Simulation summary

Compound; Case; Method; Remark; Result
N_O in amorphous In-Zn oxide (In:Zn = 1:5); O site originally coordinated by two Zn at 1.98 and 2.01 Å and two In at 2.16 and 2.23 Å; HISS; "a learned potential made the glass; not checked against measurements, and a related check on crystals missed; one site in one model"; "transition level below conduction band (+1/-1) 1.04 eV; transition level above valence band (+1/-1) 1.83 eV"
amorphous Al2O3; reaction Al-O + NH3 → Al-NH2 + H-O of one molecule with one Al-O bond, at one 1.91 Å bond picked as typical, with the attacked Al bonded to 5 O, and the leaving O to 4 Al at angles of 91°, 92° and 156° to the bond; transition-state theory on r2SCAN+rVV10; "not checked against measurements; a learned potential made the glass; other bonds change too; includes the molecule's move from another atom, where it may react more easily; rough, as the saddle's unstable mode wasn't resolved; the attacked bond doesn't fully break; the starting state may be no true minimum; no tunnelling or back reaction"; "log10 of the prefactor in s⁻¹ (including the zero-point term, 25 °C) 13.4; log10 of the prefactor in s⁻¹ (including the zero-point term, 400 °C) 12.7; log10 of the prefactor in s⁻¹ (including the zero-point term, 900 °C) 12.5"